Relaxed structures from a DFT study of an ordered monolayer of the carboxylic acid C19H38O2 (R-COOH → RCOO* + H*, R = octadecyl, H* on a surface anion) on bare RuO2(110)

They can include metastable forms, forms that only their symmetry keeps from distorting, and reference structures, such as a clean host or a free molecule. Many lattices were held, and may come from another functional. Learned potentials proposed many of the starting structures, and made any amorphous part.

A slab (38 C, 76 H, 28 O and 12 Ru atoms), relaxed in rev-vdW-DF2 with the first 12 atoms held:
154
Lattice="5.1393 -3.4846 0 3.544 5.2269 0 0 0 54" pbc="T T F"
O 2.57 -1.742 1
O 0 0 1
Ru 3.855 -2.614 2.229
O 4.937 -1.017 2.229
Ru 1.285 -0.871 2.229
O 2.367 0.725 2.229
Ru 4.342 0.871 2.229
O 6.316 1.017 2.229
Ru 1.772 2.613 2.229
O 3.747 2.759 2.229
O 2.57 -1.742 3.457
O 0 0 3.457
O 4.335 0.867 4.146
O 1.772 2.606 4.145
O 4.539 -1.605 5.395
Ru 5.625 -0.003 5.372
O 1.968 0.136 5.403
O 6.71 1.598 5.381
Ru 3.055 1.738 5.38
Ru 8.679 1.738 5.404
O 4.14 3.34 5.39
Ru 6.112 3.48 5.403
O 6.896 -0.858 6.618
O 4.362 0.861 6.621
O 8.655 1.726 7.331
O 6.112 3.455 7.356
O 2.337 0.688 8.468
Ru 1.788 2.578 8.549
O 3.749 2.759 8.519
O 4.953 -1.015 8.625
Ru 4.303 0.865 8.558
Ru 7.378 2.598 8.595
Ru 4.834 4.327 8.575
O 6.287 0.965 8.663
O 6.1 3.469 9.761
O 3.532 5.197 9.831
O 3.924 0.961 10.602
O 2.042 2.298 10.6
H 5.159 -3.195 10.783
C 2.894 1.5 11.147
H 6.111 3.111 11.244
O 4.726 -2.702 12.227
O 6.013 2.728 12.21
H 1.855 0.255 12.453
C 2.567 1.094 12.568
C 7.155 2.291 12.717
H 4.385 -0.019 12.864
H 1.974 1.902 13.027
C 3.732 0.657 13.445
H 6.428 0.555 13.638
H 4.336 1.541 13.698
H 3.782 3.963 13.937
C 6.992 1.451 13.954
H 2.66 -0.927 14.458
C 3.147 4.529 14.643
C 3.273 -0.047 14.726
H 6.32 1.982 14.651
H 0.181 0.201 14.921
H 5.153 -1.072 14.995
H 2.603 0.618 15.305
C 4.447 -0.477 15.608
H 2.302 2.776 15.579
H 5.009 0.421 15.924
C 2.851 3.687 15.883
H 4.779 2.725 16.039
H 3.527 -2.198 16.549
H 7.296 0.758 16.544
C 4.081 3.288 16.688
C 4.068 -1.282 16.85
H 4.627 4.197 17.003
H 0.866 1.271 17.077
H 3.353 -0.702 17.466
H 3.217 1.525 17.589
C 5.277 -1.664 17.705
C 3.735 2.446 17.914
H 5.798 -0.745 18.032
H 5.681 1.535 18.145
H 3.003 2.995 18.539
H 7.97 1.787 18.603
C 4.943 2.075 18.769
C 4.932 -2.512 18.929
H 5.452 2.998 19.104
H 1.751 0.083 19.159
H 4.193 -1.974 19.554
H 4.09 0.293 19.649
C 1.006 0.612 19.785
C 4.588 1.221 19.985
H 1.504 1.54 20.123
H 6.545 0.34 20.236
H 3.838 1.755 20.601
H 3.719 4.043 20.659
C 5.792 0.867 20.854
C 0.662 -0.25 20.999
H 2.627 -1.118 21.25
H 6.283 1.797 21.196
H 5.046 -3.213 21.618
H 4.95 -0.926 21.722
C 1.869 -0.597 21.868
C 5.438 0.006 22.065
H 2.354 0.336 22.21
H 2.261 2.622 22.321
H 4.681 0.53 22.679
H 4.584 2.831 22.737
C 6.641 -0.343 22.937
C 5.066 3.766 23.079
H 3.487 -2.324 23.337
H 7.125 0.589 23.284
H 4.305 4.286 23.694
H 5.8 -2.14 23.797
C 2.726 -1.804 23.952
C 6.287 -1.209 24.144
H 3.208 -0.87 24.296
H 3.109 1.403 24.401
H 5.529 -0.688 24.76
H 5.436 1.626 24.819
C 2.349 1.924 25.017
C 5.922 2.558 25.163
H 7.881 1.68 25.421
H 2.835 2.855 25.364
H 5.164 3.08 25.78
H 1.503 0.129 25.88
C 7.126 2.209 26.035
C 1.994 1.058 26.225
H 4.072 -2.087 26.375
H 3.946 0.167 26.48
H 1.24 1.585 26.842
H 6.268 0.425 26.906
C 3.197 0.704 27.094
C 6.767 1.351 27.248
H 3.696 1.635 27.424
H 3.574 3.929 27.516
H 6.016 1.885 27.862
H 2.341 -1.069 27.996
C 7.962 0.985 28.125
C 2.845 -0.139 28.32
H 4.921 -3.32 28.47
H 4.784 -1.058 28.571
H 2.104 0.405 28.937
H 1.93 2.7 28.974
C 4.057 -0.487 29.18
C 7.578 0.129 29.331
H 4.575 0.444 29.47
H 4.391 2.692 29.636
H 6.828 0.671 29.936
H 6.758 3.004 30.157
C 3.62 3.225 30.216
C 3.718 -1.281 30.441
H 5.695 -2.162 30.729
H 4.099 4.113 30.658
H 2.982 -0.712 31.039
H 3.307 2.565 31.042
C 4.942 -1.594 31.301
H 5.428 -0.669 31.654
H 4.673 -2.191 32.186

A slab (38 C, 76 H, 28 O and 12 Ru atoms), relaxed in rev-vdW-DF2 with the first 12 atoms held:
154
Lattice="5.1393 -3.4846 0 3.544 5.2269 0 0 0 54" pbc="T T F"
O 2.57 -1.742 1
O 0 0 1
Ru 3.855 -2.614 2.229
O 4.937 -1.017 2.229
Ru 1.285 -0.871 2.229
O 2.367 0.725 2.229
Ru 4.342 0.871 2.229
O 6.316 1.017 2.229
Ru 1.772 2.613 2.229
O 3.747 2.759 2.229
O 2.57 -1.742 3.457
O 0 0 3.457
O 4.343 0.867 4.158
O 1.777 2.614 4.158
Ru 5.135 -3.481 5.391
Ru 2.567 -1.739 5.391
O 4.539 -1.597 5.391
Ru 5.63 -0.003 5.401
O 1.97 0.143 5.393
O 6.709 1.601 5.392
Ru 3.061 1.741 5.402
O 4.139 3.346 5.391
O 4.358 0.877 6.658
O 1.771 2.596 6.659
O 5.13 -3.472 7.323
O 6.099 3.486 7.323
Ru 1.277 -0.856 8.53
Ru 7.378 2.609 8.531
O 4.977 -1.048 8.592
O 2.385 0.72 8.585
Ru 4.368 0.819 8.621
O 6.325 1 8.588
Ru 1.827 2.606 8.622
O 3.787 2.727 8.583
O 5.135 -3.419 9.798
O 6.042 3.454 9.8
H 5.335 -2.768 10.53
H 5.498 3.03 10.524
O 4.225 0.628 10.602
O 1.965 2.79 10.596
O 4.659 -1.428 11.501
C 4.039 -0.352 11.47
O 4.019 3.187 11.521
C 2.782 3.268 11.52
H 2.279 0.677 12.16
H 6.453 1.151 12.207
C 3.027 -0.033 12.552
C 7.162 0.432 12.662
H 2.509 -0.97 12.816
H 6.522 -0.36 13.096
H 4.988 -3.252 13.301
H 4.238 1.488 13.503
C 8.004 1.11 13.74
C 3.726 0.552 13.787
H 4.509 -0.153 14.121
H 3.643 3.898 14.102
H 6.323 2.229 14.522
H 1.937 1.463 14.605
C 2.772 0.82 14.947
C 7.124 1.568 14.908
H 2.308 -0.131 15.274
H 6.605 0.686 15.333
H 4.763 -1.996 15.64
H 3.938 2.434 15.781
C 7.867 2.293 16.032
C 3.48 1.486 16.125
H 3.582 5.16 16.37
H 4.324 0.849 16.453
H 6.092 3.198 16.883
H 1.695 2.362 16.976
C 6.964 2.609 17.229
C 2.57 1.774 17.315
H 6.548 1.661 17.624
H 2.163 0.821 17.707
H 4.501 -0.897 17.979
H 3.661 3.491 18.045
C 4.118 -1.864 18.362
C 3.279 2.528 18.438
H 5.009 -2.434 18.689
H 4.173 1.958 18.758
H 2.308 -1.059 19.239
H 6.62 -0.141 19.322
C 3.214 -1.604 19.57
C 2.387 2.796 19.648
H 6.398 2.654 19.97
H 2.026 1.83 20.056
H 4.247 0.156 20.291
H 3.431 4.555 20.349
C 3.895 -0.816 20.691
C 3.082 3.584 20.755
H 4.806 -1.355 21.017
H 3.995 3.045 21.073
H 2.079 -0.036 21.575
H 6.412 0.88 21.646
C 2.996 -0.565 21.902
C 7.329 0.35 21.969
H 2.654 -1.537 22.311
H 6.988 -0.622 22.378
H 4.012 1.213 22.603
H 4.811 -3.104 22.665
C 3.674 0.24 23.012
C 8.013 1.151 23.075
H 4.593 -0.286 23.337
H 3.79 4.106 23.4
H 1.857 1.011 23.901
H 6.194 1.925 23.956
C 2.777 0.488 24.226
C 7.114 1.402 24.284
H 2.442 -0.485 24.638
H 6.776 0.429 24.697
H 3.79 2.271 24.921
H 4.583 -2.044 24.978
C 3.453 1.298 25.333
C 7.789 2.211 25.39
H 4.373 0.775 25.66
H 3.568 5.172 25.719
H 1.635 2.072 26.217
H 5.968 2.983 26.269
C 2.554 1.548 26.544
C 6.888 2.46 26.598
H 2.217 0.575 26.955
H 6.551 1.487 27.009
H 3.567 3.329 27.245
H 4.356 -0.986 27.295
C 4.018 -1.959 27.705
C 3.229 2.356 27.654
H 4.936 -2.484 28.033
H 4.147 1.831 27.982
H 6.549 -0.352 28.534
H 2.2 -1.183 28.587
C 3.116 -1.712 28.914
C 2.325 2.603 28.863
H 1.982 1.629 29.265
H 6.317 2.541 29.317
H 4.138 0.058 29.625
H 3.341 4.375 29.581
C 3.793 -0.915 30.028
C 2.997 3.4 29.981
H 3.911 2.871 30.311
H 4.706 -1.447 30.355
H 1.979 -0.133 30.904
H 6.318 0.695 30.85
C 2.888 -0.667 31.236
C 7.225 0.159 31.185
H 2.539 -1.64 31.632
H 6.873 -0.816 31.574
H 3.92 1.104 31.986
H 8.245 1.929 31.955
C 7.898 0.944 32.311
C 3.57 0.124 32.352
H 4.449 -0.416 32.742
H 3.637 3.89 32.703
H 2.886 0.306 33.195
H 7.207 1.116 33.151

A slab (38 C, 76 H, 28 O and 12 Ru atoms), relaxed in rev-vdW-DF2 with the first 12 atoms held:
154
Lattice="0.9744 6.9692 0 -5.1393 3.4846 0 0 0 54" pbc="T T F"
O 0 0 1
O -2.569 1.742 1
Ru -1.285 0.871 2.229
O -0.202 2.467 2.229
Ru -3.854 2.613 2.229
O -2.772 4.21 2.229
Ru -0.797 4.356 2.229
Ru -3.367 6.098 2.229
O -1.393 6.244 2.229
O -3.962 7.986 2.229
O 0 0 3.457
O -2.569 1.742 3.457
O -0.793 4.356 4.144
O -3.37 6.102 4.145
Ru -2.566 1.744 5.398
O -0.596 1.884 5.388
Ru -5.135 3.485 5.397
O -3.165 3.627 5.386
Ru -2.081 5.23 5.373
O -0.994 6.83 5.391
Ru -4.65 6.971 5.379
O -3.562 8.572 5.389
O -0.813 4.372 6.611
O -3.352 6.086 6.626
O -2.564 1.746 7.323
O -5.128 3.486 7.35
O -0.229 2.456 8.489
Ru -0.774 4.353 8.542
O -3.948 8.021 8.487
Ru -3.84 2.645 8.582
Ru -3.409 6.129 8.569
O -1.429 6.227 8.644
Ru -0.314 7.816 8.577
O -2.749 4.251 8.653
O -5.129 3.498 9.712
O -2.547 1.73 9.865
O -0.521 4.202 10.571
O -3.757 6.382 10.643
H -1.484 8.589 10.841
H -4.861 3.384 11.144
C 0.424 3.565 11.175
O -4.592 3.223 12.135
O -0.395 7.858 12.503
C 0.33 3.631 12.685
C -0.37 0.287 12.921
H -0.036 4.642 12.929
H -0.493 2.945 12.96
H -3.163 5.789 13.122
H -2.732 7.49 13.135
C -3.526 6.784 13.436
H -3.419 2.382 14.313
C -0.086 0.096 14.39
H -3.125 4.111 14.382
H 0.251 6.224 14.722
C -3.774 3.314 14.782
H -0.485 0.98 14.914
C -3.692 6.828 14.961
H -1.876 5.719 15.292
H -4.407 6.055 15.295
H -1.684 7.465 15.342
H -4.139 7.793 15.264
C -2.349 6.647 15.667
C -3.634 3.24 16.301
H -1.769 2.144 16.358
H -1.572 3.893 16.409
H -4.059 4.159 16.748
H -3.282 9.382 16.688
C -2.199 3.066 16.791
C -2.375 6.603 17.197
H -0.501 5.539 17.364
H -0.339 7.289 17.433
H -3.015 5.773 17.544
H -2.843 7.524 17.592
C -0.969 6.451 17.784
C -2.102 3.006 18.314
H -0.218 1.949 18.401
H -0.06 3.7 18.469
H -2.72 2.17 18.688
H -2.556 3.92 18.743
C -0.676 2.858 18.835
C -0.904 6.385 19.31
H -4.152 8.823 19.404
H -4.978 3.605 19.477
H -1.518 5.542 19.675
H -1.367 7.294 19.74
C 0.524 6.244 19.841
C -0.594 2.789 20.359
H -3.843 5.229 20.449
H -3.697 6.98 20.523
H -1.207 1.945 20.723
H -1.058 3.696 20.792
C -4.307 6.134 20.887
C 0.616 6.171 21.366
H -2.628 8.614 21.446
H -3.458 3.396 21.521
H 0.009 5.324 21.733
H 0.154 7.075 21.806
C -3.092 9.517 21.885
C -4.223 6.06 22.41
H -2.329 5.02 22.499
H -2.188 6.772 22.574
H 0.449 3.479 22.847
H -4.833 5.213 22.773
C -2.796 5.924 22.936
C -3 9.442 23.41
H -2.08 1.432 23.496
H -1.937 3.184 23.57
H -4.439 3.377 23.849
H -3.608 8.595 23.774
C -2.546 2.336 23.933
C -2.712 5.85 24.461
H -0.819 4.808 24.559
H -0.676 6.56 24.631
H -3.323 5.002 24.822
H -3.18 6.753 24.896
C -1.286 5.713 24.993
C -2.462 2.262 25.457
H -0.57 1.217 25.556
H -0.423 2.969 25.626
H -2.099 8.386 25.82
H -2.927 3.167 25.893
C -1.036 2.123 25.987
C -1.212 5.641 26.518
H -4.462 8.076 26.64
H 0.827 6.343 26.706
H -1.828 4.797 26.876
H -1.68 6.547 26.948
C 0.21 5.5 27.065
C -0.962 2.053 27.512
H -4.214 4.484 27.627
H -4.06 6.235 27.693
H -1.579 1.211 27.872
H -1.426 2.961 27.942
C -4.68 5.394 28.052
C 0.265 5.436 28.592
H -3.806 2.635 28.805
H -2.997 7.855 28.756
H -0.361 4.597 28.945
H -0.203 6.347 29.01
C -3.463 8.772 29.163
C -4.615 5.328 29.578
H -2.725 4.252 29.726
H -2.556 6.012 29.792
H -0.102 1.007 29.933
H 0.066 2.755 30.001
C -3.192 5.172 30.11
C -3.426 8.724 30.694
H -1.547 7.628 30.912
H -2.337 2.424 30.968
H -4.066 7.896 31.047
H -3.881 9.647 31.098
H -3.166 5.127 31.211
C -2.017 8.56 31.267
H -2.032 8.525 32.367

A slab (38 C, 76 H, 40 O and 18 Ru atoms), relaxed in rev-vdW-DF2 with the first 18 atoms held:
172
Lattice="-1.5952 8.7116 0 -6.1137 -3.4846 0 0 0 54" pbc="T T F"
O 0 0 1
O -2.569 1.742 1
O -5.139 3.484 1
O -6.316 -1.017 2.229
Ru -4.341 -0.871 2.229
O -2.367 -0.726 2.229
Ru -1.285 0.871 2.229
O -4.937 1.017 2.229
Ru -3.854 2.613 2.229
O -2.772 4.21 2.229
Ru -6.424 4.356 2.229
Ru -0.797 4.356 2.229
O -5.341 5.952 2.229
Ru -3.367 6.098 2.229
O -1.393 6.244 2.229
O 0 0 3.457
O -2.569 1.742 3.457
O -5.139 3.484 3.457
O -4.355 -0.888 4.148
O -0.81 4.34 4.144
O -3.377 6.083 4.148
O -1.983 -0.153 5.37
Ru -5.639 -0.008 5.38
O -4.549 1.584 5.365
Ru -2.579 1.73 5.397
O -0.609 1.872 5.406
O -7.117 3.329 5.373
Ru -5.148 3.466 5.399
O -3.176 3.615 5.401
Ru -2.087 5.213 5.381
O -5.748 5.35 5.411
Ru -4.661 6.956 5.379
Ru -1.607 8.697 5.395
O -4.361 -0.864 6.617
O -0.798 4.355 6.643
O -3.358 6.08 6.618
O -2.603 1.699 7.325
O -5.194 3.386 7.331
O -1.652 8.637 7.334
O -5.403 5.862 8.433
Ru -4.353 -0.956 8.547
O -2.408 -0.761 8.545
O -6.327 -1.066 8.564
Ru -1.308 0.822 8.587
Ru -3.893 2.547 8.577
O -2.83 4.171 8.569
Ru -6.497 4.274 8.577
Ru -0.841 4.289 8.591
Ru -3.453 6.052 8.55
O -4.968 0.932 8.681
O -1.471 6.153 8.685
O -1.634 8.658 9.674
O -5.185 3.44 9.831
O -2.564 1.722 9.926
H -2.096 2.44 10.432
O -4.152 -1.287 10.596
H -5.519 2.813 10.614
O -1.031 3.944 10.639
O -3.829 6.137 10.59
C -4.873 6.651 11.137
C -6.575 0.957 11.692
O -5.859 1.989 11.724
H -6.383 4.602 11.899
H -5.697 -2.699 12.436
H -1.818 1.961 12.381
C -5.135 6.249 12.569
C -6.411 5.389 12.669
H -2.803 3.357 12.846
H -4.261 5.685 12.929
C -6.777 0.212 12.996
H -5.852 -0.379 13.142
C -1.886 2.792 13.106
H -3.644 -1.552 13.186
H -1.758 6.647 13.348
H -6.774 0.97 13.799
H -3.265 0.552 13.883
C -6.556 4.731 14.04
H -2.605 8.035 14.043
H -5.68 4.077 14.217
C -1.72 7.382 14.175
H -4.165 1.938 14.496
C -2.016 2.2 14.508
C -3.258 1.327 14.675
H -1.112 1.602 14.736
H -6.531 5.5 14.838
H -3.123 5.056 14.886
H -2.035 3.013 15.26
H -4.636 -0.956 15.44
C -1.812 6.659 15.521
H -3.968 6.449 15.565
H -7.032 2.531 15.651
C -3.073 5.811 15.695
C -3.335 0.663 16.048
H -5.488 0.439 16.11
C -4.586 -0.192 16.242
H -2.435 0.036 16.203
H -1.759 7.404 16.341
H -4.46 3.501 16.417
H -3.297 1.439 16.837
H -5.946 -2.499 16.979
C -3.148 5.104 17.05
H -5.304 4.894 17.097
C -4.409 4.255 17.227
H -2.252 4.465 17.182
C -4.644 -0.886 17.601
H -3.743 -1.518 17.729
H -0.684 2.377 17.655
C -5.896 -1.741 17.786
H -5.791 1.944 17.947
H -3.097 5.859 17.86
H -4.593 -0.126 18.405
H -1.15 -0.566 18.51
H -6.639 3.337 18.621
C -4.485 3.55 18.582
H -3.588 2.912 18.717
C -5.744 2.7 18.756
C -5.961 -2.442 19.142
H -2 0.825 19.188
C -1.102 0.189 19.32
H -6.657 5.636 19.271
H -4.437 4.305 19.392
H -1.006 3.867 19.481
H -5.912 -1.686 19.95
H -4.077 6.592 20.047
C -5.823 1.998 20.112
H -1.864 5.26 20.143
H -4.925 1.364 20.253
C -0.966 4.627 20.285
H -3.324 -0.723 20.723
C -1.17 -0.514 20.674
H -1.869 7.559 20.802
C -2.428 -1.362 20.855
H -5.782 2.755 20.92
H -2.334 2.308 21.023
H -1.117 0.24 21.483
C -1.047 3.934 21.645
H -5.425 5.057 21.607
H -3.2 3.704 21.667
H -6.26 -0.18 21.793
C -2.3 3.076 21.82
C -4.092 6.652 22.212
H -4.652 -2.243 22.273
H -3.202 6.005 22.337
H -1.01 4.697 22.447
C -5.358 5.82 22.408
H -3.676 0.766 22.572
H -2.429 -1.301 23.016
H -4.542 2.168 23.204
C -2.388 2.395 23.187
H -6.789 3.556 23.178
H -1.49 1.764 23.343
C -3.643 1.54 23.363
H -7.589 4.982 23.847
C -5.431 5.134 23.772
H -4.551 4.474 23.897
H -2.355 3.164 23.983
C -6.709 4.322 23.976
H -5.048 -0.767 24.135
H -5.351 5.897 24.57
C -3.734 0.869 24.734
H -2.026 5.518 24.747
H -5.904 0.64 24.796
C -4.997 0.023 24.902
H -2.838 0.239 24.89
C -6.784 3.638 25.341
H -3.697 1.646 25.521
H -5.896 2.992 25.471
C -1.942 6.295 25.525
H -2.842 6.929 25.452
H -5.035 -0.463 25.889
H -6.72 4.405 26.135
H -1.964 5.792 26.505

A slab (38 C, 76 H, 40 O and 18 Ru atoms), relaxed in rev-vdW-DF2 with the first 18 atoms held:
172
Lattice="-1.5952 8.7116 0 -6.1137 -3.4846 0 0 0 54" pbc="T T F"
O 0 0 1
O -2.569 1.742 1
O -5.139 3.484 1
O -6.316 -1.017 2.229
Ru -4.341 -0.871 2.229
O -2.367 -0.726 2.229
Ru -1.285 0.871 2.229
O -4.937 1.017 2.229
Ru -3.854 2.613 2.229
O -2.772 4.21 2.229
Ru -6.424 4.356 2.229
Ru -0.797 4.356 2.229
O -5.341 5.952 2.229
Ru -3.367 6.098 2.229
O -1.393 6.244 2.229
O 0 0 3.457
O -2.569 1.742 3.457
O -5.139 3.484 3.457
O -4.346 -0.88 4.145
O -0.804 4.351 4.145
O -3.372 6.09 4.144
O -1.978 -0.151 5.379
Ru -5.633 -0.007 5.372
O -4.545 1.594 5.383
Ru -2.576 1.733 5.397
O -0.605 1.877 5.392
O -7.113 3.338 5.39
Ru -5.141 3.48 5.4
O -3.171 3.619 5.394
Ru -2.091 5.225 5.379
O -5.746 5.362 5.396
Ru -4.653 6.96 5.377
Ru -1.603 8.702 5.401
O -4.339 -0.893 6.61
O -0.812 4.36 6.612
O -3.373 6.095 6.638
O -2.592 1.714 7.323
O -5.139 3.501 7.348
O -1.629 8.662 7.337
O -6.363 -1.077 8.503
Ru -4.404 -0.872 8.537
Ru -6.879 0.832 8.542
O -4.926 1.022 8.485
O -2.414 -0.761 8.639
Ru -1.32 0.828 8.57
Ru -3.862 2.625 8.587
O -2.729 4.186 8.598
Ru -6.438 4.323 8.606
O -5.384 5.967 8.6
Ru -3.395 6.063 8.587
O -1.425 6.189 8.642
O -5.16 3.442 9.686
O -1.617 8.681 9.842
O -2.607 1.712 9.934
H -3.049 1.051 10.512
O -4.657 -0.619 10.615
O -6.604 0.624 10.606
O -3.539 5.811 10.589
H -2.04 8.134 10.661
C -5.687 -0.071 11.172
C -3.193 6.394 11.677
O -2.595 7.505 11.774
H -4.969 4.269 12.093
H -0.785 1.305 12.162
H -1.863 2.665 12.496
C -5.871 -0.334 12.648
C -0.934 2.169 12.832
C -3.502 5.625 12.94
H -5.675 5.662 12.923
C -4.858 4.917 12.981
H -2.698 4.867 13.02
H -4.94 -0.76 13.053
H -6.082 0.618 13.165
H -2.269 -0.025 13.617
H -6.521 2.752 13.565
H -3.377 6.307 13.796
H -3.227 1.332 14.232
C -1.084 1.655 14.262
H -4.158 3.347 14.279
C -4.975 4.097 14.264
C -2.305 0.742 14.412
H -6.285 -2.39 14.543
C -6.309 3.379 14.453
H -7.132 4.119 14.489
H -1.154 2.501 14.973
H -3.645 -1.58 15.096
H -1.766 4.642 15.111
H -4.79 4.749 15.141
H -5.497 1.782 15.663
C -6.318 2.524 15.722
H -4.545 -0.233 15.799
C -2.397 0.055 15.776
C -3.628 -0.843 15.923
H -1.482 -0.548 15.938
C -1.52 5.279 15.982
H -2.345 6.016 16.054
H -2.399 0.814 16.581
H -3.037 3.036 16.587
H -6.074 3.162 16.594
H -6.583 5.535 16.574
H -6.783 0.203 17.175
C -1.503 4.415 17.242
H -5.84 -1.829 17.329
C -3.689 -1.585 17.258
C -4.934 -2.46 17.416
H -4.378 6.5 17.368
C -2.814 3.663 17.472
H -3.648 4.39 17.537
H -4.316 1.392 18.049
H -3.646 -0.854 18.089
H -1.276 5.047 18.123
H -1.802 7.413 18.052
H -1.964 2.072 18.666
C -2.806 2.79 18.725
C -6.571 5.482 18.737
H -1.016 0.051 18.85
H -5.675 4.836 18.811
C -4.111 2.022 18.937
C -1.715 8.113 18.906
H -4.955 2.738 18.993
H -5.601 -0.266 19.515
H -3.126 5.799 19.533
H -4.899 -2.518 19.581
H -2.599 3.418 19.613
H -3.257 0.439 20.139
C -4.105 1.149 20.191
C -1.744 7.322 20.214
H -6.971 3.176 20.26
C -5.405 0.371 20.4
H -6.254 1.081 20.448
C -3.011 6.485 20.395
H -3.898 7.149 20.366
H -0.77 1.561 20.995
H -4.428 4.167 21.025
H -3.908 1.781 21.078
H -1.639 8.019 21.068
H -4.547 -1.199 21.615
C -5.399 -0.493 21.661
H -2.145 5.007 21.714
C -3.026 5.678 21.693
C -0.582 2.21 21.873
H -1.435 2.916 21.907
C -4.298 4.852 21.886
H -5.179 5.523 21.866
H -2.04 -0.096 22.477
H -5.205 0.147 22.543
H -5.719 2.535 22.525
H -2.898 6.362 22.553
H -5.834 -2.822 23.116
C -0.581 1.36 23.144
H -3.432 3.367 23.2
C -4.309 4.043 23.184
C -1.87 0.564 23.35
H -2.732 1.259 23.37
C -5.584 3.223 23.383
H -6.462 3.897 23.365
H -3.357 -1.723 23.959
H -0.409 2.012 24.023
H -0.902 4.39 24.016
H -4.175 4.726 24.045
C -1.868 -0.274 24.628
H -2.597 7.749 24.604
H -4.704 1.758 24.701
C -5.591 2.419 24.684
C -3.156 -1.074 24.827
H -4.025 -0.406 24.942
C -6.858 1.585 24.87
H -1.638 5.712 24.942
H -1.701 0.389 25.498
H -5.469 3.109 25.539
H -3.105 -1.714 25.722
H -6.813 0.972 25.784

A slab (38 C, 76 H, 40 O and 18 Ru atoms), relaxed in rev-vdW-DF2 with the first 18 atoms held:
172
Lattice="7.7089 -5.2269 0 3.544 5.2269 0 0 0 54" pbc="T T F"
O 5.139 -3.485 1
O 2.57 -1.742 1
O 0 0 1
Ru 6.424 -4.356 2.229
O 7.507 -2.76 2.229
Ru 3.855 -2.614 2.229
O 4.937 -1.017 2.229
Ru 1.285 -0.871 2.229
Ru 6.911 -0.871 2.229
O 8.886 -0.725 2.229
O 2.367 0.725 2.229
Ru 4.342 0.871 2.229
O 6.316 1.017 2.229
Ru 1.772 2.613 2.229
O 3.747 2.759 2.229
O 5.139 -3.485 3.457
O 2.57 -1.742 3.457
O 0 0 3.457
O 9.491 -2.588 4.143
O 6.93 -0.853 4.147
O 4.356 0.893 4.143
Ru 5.154 -3.463 5.399
O 7.127 -3.325 5.371
Ru 2.579 -1.723 5.396
Ru 8.213 -1.727 5.384
O 4.551 -1.581 5.362
O 9.298 -0.122 5.422
Ru 0.016 0.02 5.407
Ru 5.638 0.014 5.373
O 1.984 0.161 5.362
O 6.724 1.621 5.413
Ru 3.061 1.762 5.373
O 4.151 3.36 5.407
O 6.931 -0.868 6.619
O 4.329 0.89 6.603
O 1.774 2.609 6.644
O 5.222 -3.386 7.339
O 2.622 -1.645 7.319
O 0.067 0.091 7.35
O 6.38 1.113 8.423
O 8.9 -0.647 8.54
Ru 4.426 0.939 8.52
O 3.829 2.829 8.51
Ru 6.467 -4.262 8.598
Ru 3.916 -2.548 8.576
O 4.959 -0.952 8.553
Ru 1.366 -0.785 8.58
Ru 6.924 -0.77 8.555
Ru 1.842 2.712 8.595
O 7.588 -2.65 8.7
O 2.441 0.829 8.701
O 5.159 -3.435 9.691
O 2.613 -1.72 9.928
O 3.542 5.219 9.857
H 3.066 4.464 10.364
H 5.691 2.87 10.518
O 6.604 -0.558 10.622
O 4.793 0.871 10.565
O 2.184 3.164 10.553
C 5.638 0.09 11.163
H 7.927 -3.287 11.377
C 2.205 2.597 11.768
H 1.307 0.676 11.956
C 8.729 -3.493 12.102
H 3.341 -0.546 12.173
C 5.397 -0.063 12.644
O 3.111 2.864 12.557
H 4.304 -1.949 12.672
C 4.107 -0.882 12.893
H 6.172 -3.664 12.954
H 6.273 -0.528 13.121
H 5.247 0.951 13.056
C 8.217 -3.272 13.524
H 10.567 0.149 13.589
C 6.887 -3.989 13.737
H 8.085 -2.185 13.697
H 5.08 4.011 13.697
C 3.555 -0.719 14.312
H 1.26 1.617 14.258
H 5.967 2.662 14.403
C 2.238 -1.478 14.51
H 3.389 0.36 14.499
H 7.788 1.151 14.493
C 6.282 -3.722 15.111
H 4.302 -1.055 15.057
H 8.593 -0.267 15.181
H 3.101 3.552 15.178
H 6.168 -2.628 15.256
C 8.473 0.828 15.302
H 6.982 -4.06 15.899
H 3.936 2.189 15.917
C 5.106 4.01 15.859
H 1.395 -0.127 15.975
H 5.801 0.744 16.018
C 3.768 3.279 16.017
H 8.763 -2.088 16.669
H 2.243 -1.508 16.682
H 6.613 -0.661 16.724
C 7.831 1.122 16.655
C 6.482 0.434 16.835
H 7.704 2.218 16.769
C 3.069 3.559 17.35
H 1.877 1.75 17.39
C 9.432 -2.385 17.5
H 10.621 -0.577 17.46
H 3.798 0.337 17.525
H 8.518 0.81 17.465
H 6.716 -2.508 18.172
H 4.612 -1.063 18.236
C 5.821 0.728 18.18
H 3.733 3.265 18.186
C 4.473 0.031 18.348
H 5.686 1.823 18.29
C 8.74 -2.106 18.836
H 7.533 -3.904 18.885
H 8.594 -1.013 18.95
C 7.391 -2.811 18.996
H 1.781 -0.088 19.025
H 6.5 0.422 18.999
H 4.684 -2.92 19.697
H 9.409 -2.408 19.664
H 2.603 -1.48 19.74
C 3.8 0.319 19.689
H 3.656 1.413 19.799
C 2.456 -0.388 19.851
C 6.716 -2.525 20.339
H 9.047 0.909 20.407
C 5.366 -3.223 20.515
H 6.576 -1.431 20.452
H 4.477 0.018 20.512
H 3.31 4.688 20.522
H 7.393 -2.829 21.16
C 1.777 -0.104 21.19
H 6.214 1.888 21.24
H 4.145 3.309 21.248
H 1.62 0.987 21.296
C 3.984 4.401 21.353
C 4.704 -2.929 21.863
H 4.562 -1.835 21.969
H 8.997 -0.985 22.004
H 2.456 -0.395 22.015
H 7.046 0.501 21.954
C 6.904 1.596 22.055
H 5.389 -3.225 22.68
H 2.13 2.859 22.71
C 3.291 4.682 22.685
H 7.285 -4.682 22.785
C 9.669 -1.28 22.834
H 4.226 1.442 22.786
H 6.969 -1.41 23.433
C 6.249 1.899 23.404
H 5.074 0.085 23.537
H 6.092 2.991 23.494
H 3.965 4.403 23.518
C 4.916 1.179 23.612
H 7.771 -2.831 24.107
C 8.963 -1.031 24.167
H 6.946 1.625 24.22
C 7.615 -1.747 24.264
H 8.812 0.057 24.306
H 2.212 0.996 24.342
C 4.247 1.5 24.949
H 9.617 -1.358 24.999
H 4.075 2.59 25.015
H 3.084 -0.337 25.134
C 2.927 0.755 25.147
H 5.92 -2.032 25.617
C 6.898 -1.525 25.595
H 6.724 -0.452 25.778
H 4.941 1.252 25.773
H 2.451 1.014 26.106
H 7.496 -1.913 26.437
